First-principles data

Q: What does r²SCAN give for a Zn atom (bonded to 4 O; 3.54 Å from the defect) at interstitial H (charge -1; as H on metal; nearest metals Ga at 1.5 Å, Zn at 2.2 Å, Zn at 2.3 Å, Zn at 2.9 Å and Zn at 3.4 Å) in amorphous Ga-Zn mixed oxide with a molar Ga-to-Zn ratio of 1:2 (remark: such values missed their lab check; a learned potential made the glass; usually not the lowest form at this charge)?
A: The zinc-67 quadrupolar coupling C_Q is 22.3 MHz and the electric-field-gradient (EFG) asymmetry η is 0.63.

Q: What does r2SCAN+rVV10 give for the etch step (*Si)2(*SiF)SiF + F2(g) → (*Si)2SiF2 + *SiF2 (F2 breaking the Si-Si dimer bond; biaxially strained by +2%) on F-Si(100) surface (2×1, 1 F on each dimer atom) (1.23 nm² slab model) (remark: its k-points omit Γ, so the gap may be too wide)?
A: The energy of the highest occupied state of the initial slab, referenced to vacuum is -6.90 eV, the lowest unoccupied orbital energy of the initial slab on the absolute vacuum scale is -5.51 eV, the position of the slab's highest occupied electronic level after the step and loss of any gaseous product (vacuum level set to zero) is -6.87 eV and the E_LUMO of the reacted slab (E_vac = 0, any gas product removed) is -5.44 eV.

Q: What does rev-vdW-DF2 give for SiHCl2(ads) on (Co,Si)-terminated CoSi(100) with preadsorbed Co (20.5 nm⁻²) (lateral cell area: 1.17 nm²) (remark: this method missed its lab check on clean surfaces; an adsorbed state may be short-lived)?
A: The formation energy E_f with respect to gaseous HCl, SiH4 and H2 is -3.82 eV and the ΔΔE_ads vs. clean surface (positive = weaker binding) is -0.71 eV.

Q: What does RPBE//rev-vdW-DF2 give for cyclo[CH2CH2CH2CH2CH2CH] adsorbed on Ir(211) (remark: the same calculation in rev-vdW-DF2 missed its lab check)?
A: The formation energy relative to CH4(g) and H2(g) is 5.08 eV.

Q: What does scalar-relativistic Hartree-Fock give for a two-atom system of uncharged Mn and Cs in free space (zero of energy at infinitely separated atoms, lowest electronic state obtained) (remark: not checked against measurements)?
A: The two-body interaction energy at 0.7 Å separation is 670.1 eV, the two-body interaction energy at 0.8 Å separation is 423.9 eV, the two-body interaction energy at 0.9 Å separation is 273.7 eV, the two-body interaction energy at 1 Å separation is 175.6 eV, the two-body interaction energy at 1.1 Å separation is 117.1 eV and the two-body interaction energy at 1.2 Å separation is 80.07 eV.

Task: estimate the rev-vdW-DF2 on r2SCAN+rVV10 geometries result for single Sr atom on free-standing ML 1T-SnS2 with a top-bottom S vacancy pair at the shortest possible separation (remark: not checked against measurements; may not be converged).
Answer: permeation barrier across the sheet, referenced to the lowest-energy site 2.17 eV

Task: estimate the HISS result for defect complex V_O + 2 H near the heterointerface of an amorphous Al2O3 film on amorphous InGaZn4O7 (distance from interface 1 into the amorphous Al2O3: 0.2 Å) (remark: one site in one model; a nearby site is lower; a lower state of another sort isn't counted; not checked against measurements).
Answer: energy required to remove 2 H as free atoms, with the charge staying at +1 3.22 eV

Q: What does HSE06 give for Cl on C's site next to a vacancy of C in 4H-SiC [P63mc] (4H polytype, charge +2, spin 1/2, on the quasi-cubic site of C and the quasi-cubic site of C, about C1 symmetry, nucleus: Si with 2 C at 2.01 to 2.04 Å and 3 Si at 2.30 to 2.65 Å, 2.65 Å from the atom with the most spin)?
A: The Voronoi spin population of the atom is 0.106 electrons, the s-orbital spin population in the atom's PAW sphere is -0.009 electrons, the spin-up minus spin-down p occupation in the atom's PAW sphere is 0.003 electrons and the d-projected spin magnetization within the atom's PAW sphere is 0.028 electrons.

Task: estimate the G₀W₀@r2SCAN + r2SCAN relaxation energies result for C on Ga's site in GaAl7N8 [Cm] (an ordered alloy) (remark: a charge may not be stable; the host's gap may be too narrow; not converged with the cell's size; not checked against measurements).
Answer: acceptor ionization energy (0/-) 4.24 eV

Task: estimate the r2SCAN+rVV10 result for the etch step *NH2 + *NH → *N + NH3(g) (NH3 forming from NH2 and a neighbouring NH; once the site has reacted with 3 HCl) on clean β-Si3N4(0001) (A = 1.50 nm² per surface cell) (remark: the surface is metastable, as it has a lower form).
Answer: net Bader charge on the reacting H atom at the saddle point 0.49 e

Task: estimate the PBEsol + non-self-consistent spin-orbit coupling result for a freestanding 1.76 nm thick membrane with (100) surface orientation, made of platinum [Fm-3m, cubic] (9 monolayers, 300 K, transport along [011]) (remark: not checked against measurements).
Answer: G_ball/W 30.9 G₀/nm, ballistic conductance normalised to cross-sectional area 1.36 ×10¹⁵ S/m², per-area ballistic conductance ratio (G/A)/(G/A)_bulk 0.769 and ratio of electrical conductivity to that of the bulk for a common constant relaxation time 0.561

Q: What does transition-state theory on r2SCAN+rVV10 give for the reaction O-H* + HfCp2Me2 → O-Hf(C5H5)2Me* + CH4 (HfCp2Me2 = bis(cyclopentadienyl)dimethylhafnium) at a full inhibitor layer of trimethoxy(propyl)silane (bound by Si(nPr)(OMe)3 + H* → SiC5H13O2* + CH4O; 2.5 per nm²), less one molecule per cell, on amorphous HfO2 with 6.7 OH per nm² (1.19 nm² cell, gas at 10 Pa) (remark: not checked against measurements; one patch of a glass that a learned potential made; with estimated vibrations)?
A: The log10 of the site-normalised net rate (s⁻¹) at 150 °C, parallel reactions not considered is -7.4, the log10 of the site-normalised net rate (s⁻¹) at 250 °C, parallel reactions not considered is -6.5 and the log10 of the site-normalised net rate (s⁻¹) at 350 °C, parallel reactions not considered is -5.8.

Task: estimate the r²SCAN result for the (111) surface of TiC [Fm-3m] (17.5 Å slab, with a stepped cut in a cell of 6.12 × 6.12 Å at 60°, for the Ti atom 1.28 Å below the outermost atom) (remark: r2SCAN probably overstates the clean faces' magnetism).
Answer: net Bader charge 1.58 e, closest Ti-C contact 2.015 Å and atomic magnetic moment 0.06 μ_B

Q: What does HSE06-D3(BJ)//r2SCAN+rVV10 give for tricarbonyl(trimethylenemethane)ruthenium adsorbed on a full inhibitor layer of aniline (bound by aniline + OH* → C6H6N* + H2O; 2.3 per nm²) on hydroxylated m-ZrO2(-111) with 4.5 bridging OH/nm² (slab cell with a surface area of 1.33 nm²) (remark: not checked against measurements)?
A: The adsorption energy of the intact molecule, negative when bound is -0.90 eV.

Task: estimate the ωB97M(2)//PBE0-D3(BJ) result for the gas-phase reaction ZrCp2Me2 + NH3 → ZrCpMe2(NH2) + CpH (remark: not checked against measurements; the barrier from the reactants' complex may be much higher).
Answer: one-step enthalpic barrier at 298 K, measured from the isolated reactants 162.2 kJ/mol

Q: What does DD-RSH-CAM give for interstitial Al in wurtzite zinc oxide [P6_3mc, hexagonal] (remark: this charge state isn't settled)?
A: The d_NN(Al–O) at q = +3 is 1.74 Å.

Q: What does HSE06 give for the F dopant at the O site of amorphous In-Ga-O with cation ratio In:Ga = 1:5 (averaged across sites) (remark: a learned potential made the glass; not checked against measurements; some of its traps are shallow in r2SCAN, and may ionise in a larger cell)?
A: The (+/-) CTL below the CBM is -0.39 eV.

Task: estimate the HSE06 on r2SCAN geometries result for an In atom (bonded to 6 O; 2.53 Å from the defect) at interstitial H (charge -1; as a hydroxyl; nearest metals Zn at 2.4 Å, In at 2.5 Å, Zn at 2.5 Å, Zn at 2.9 Å and Ga at 3.1 Å) in a-InGaZnO4 at a low density of 4.75 g/cm³ (remark: such values missed their lab check, which had only other elements; a learned potential made the glass; metals trap two of the electrons, and in HSE06 such forms are almost never as stable as charge +1).
Answer: nuclear quadrupole interaction constant C_Q(¹¹⁵In) -121 MHz

Task: estimate the HSE06 ΔSCF on r2SCAN+rVV10 geometries result for an O atom (in C5H8O2; bonded to C, and to Si of the surface; accepting an H bond from O) of reacted acetylacetone (enol) (inserted into a surface Ge-Si bond) on Si0.5Ge0.5(100), with OH on each dimer's Si and H on its Ge, on alternate sides of the row (coverage 0.82 per nm²) (remark: one random arrangement of the alloy; other products may be lower).
Answer: O 1s binding energy (referenced to the vacuum level of the adsorbate-free surface, calibrated to one measured line) 536.22 eV

Q: What does HSE06 on r2SCAN geometries give for an In atom (with a share of the trapped electrons; neighbours O at 2.09, 2.25, 2.34 and 2.45 Å; nearest metal Ga at 2.61 Å; 1.09 Å from the defect) at an O vacancy (charge 0; the missing O was bonded to 1 In and 2 Ga; nearest metals In at 1.1 Å, Ga at 1.5 Å, Ga at 3.2 Å, Ga at 3.3 Å and Ga at 3.4 Å) in amorphous oxide with a metal composition of In:Ga:Zn = 1:4:1 (remark: such values missed their lab check, which had only other elements; a learned potential made the glass; includes a lasting rearrangement of the glass)?
A: The nuclear quadrupole interaction constant C_Q(¹¹⁵In) is -511 MHz and the electric-field-gradient (EFG) asymmetry η is 0.12.

Task: estimate the transition-state theory on r2SCAN+rVV10 result for the reaction Mo(PhEt)2 → C16H19Mo* + H* (by C-H scission; Mo(PhEt)2 = bis(ethylbenzene)molybdenum) at a full inhibitor layer of butanethiol (bound by BuSH → C4H9S* + ½ H2; 5.9 per nm²), less one molecule per cell, on bare Mo(110) surface (1.54 nm² surface unit cell, gas-phase pressure of 10 Pa) (remark: not checked against measurements; a structure isn't fully relaxed; an unconfirmed saddle; with estimated vibrations).
Answer: base-10 logarithm of the reactive sticking coefficient, 250 °C -15.1

Task: estimate the PBEsol result for Pbcn-phase HfO2 with Te substituting 6.25% of the cations (zero pressure, one Hf30Te2O64 SQS) (remark: not checked against measurements).
Answer: shortest pseudocubic lattice parameter 4.927 Å, middle pseudocubic lattice parameter 5.218 Å and longest cell edge in the pseudocubic setting 5.717 Å

Q: What does RPBE//rev-vdW-DF2 give for the reaction Ni(acac)2* → Ni(CH3C(O)CC(CH3)O)(acac)* + H* on Al/Ni-terminated NiAl(110) precovered with 12.2 Al per nm² (1.64 nm² cell, acac: acetylacetonate) (remark: it binds differently on the clean surface)?
A: The TS energy shift, covered minus clean surface, gas-referenced is -0.99 eV.

Task: estimate the transition-state theory on r2SCAN+rVV10 result for the reaction O-H* + SiMe2(tBu)(NMe2) → O-SiMe2(tBu)* + HNMe2 (SiMe2(tBu)(NMe2) = (tert-butyl)(dimethylamino)dimethylsilane) on methylated a-SiO2 (SiOCH model) with 2.8 Si-CH3 and 1.4 OH per nm² (1.45 nm² surface unit cell, gas-phase pressure of 10 Pa) (remark: this method missed its lab check on sticking probabilities; one patch of a glass that a learned potential made; the slab may have a lower form).
Answer: log10 of the site-normalised net rate (s⁻¹) at 150 °C, parallel reactions not considered -2.1, log10 of the site-normalised net rate (s⁻¹) at 250 °C, parallel reactions not considered -2.4, log10 of the site-normalised net rate (s⁻¹) at 350 °C, parallel reactions not considered -2.6 and log10 of the site-normalised net rate (s⁻¹) at 450 °C, parallel reactions not considered -2.7